According to transition-state theory on r²SCAN+rVV10, the reaction Ru(EtCp)2 → Ru(EtCp)* + EtCp* (Ru(EtCp)2 = bis(ethylcyclopentadienyl)ruthenium) at a full inhibitor layer of butylsilane (bound by SiH3(nBu) → SiC4H11* + ½ H2; 6.1 per nm²) on clean Cu(111) surface (surface cell area 1.48 nm², p = 10 Pa) (remark: not checked against measurements; a surface atom is drawn up, over an unknown barrier; from a constrained structure, not a true saddle; its electronic state is in doubt; with estimated vibrations) has a log10 of the attempt frequency for reaction from the adsorbed state in s⁻¹ at 250 °C of 13.9 and a log10 of the forward rate constant from the adsorbed state (s⁻¹) at 250 °C of -38.6.
According to transition-state theory on r²SCAN+rVV10, the reaction Mo(NMe2)4 → Mo(NMe2)3* + NMe2* (Mo(NMe2)4 = tetrakis(dimethylamido)molybdenum) at a full inhibitor layer of butanethiol (bound by BuSH → C4H9S* + ½ H2; 6.1 per nm²), less one molecule per cell, on bare W(110) (1.48 nm² cell, gas at 10 Pa) (remark: not checked against measurements; from a constrained structure, not a true saddle; its electronic state is in doubt; the reference layer relaxed to a lower form; with estimated vibrations) has a log10 of the attempt frequency for reaction from the adsorbed state in s⁻¹ at 250 °C of 8.6 and a log10 of the forward rate constant from the adsorbed state (s⁻¹) at 250 °C of -58.7.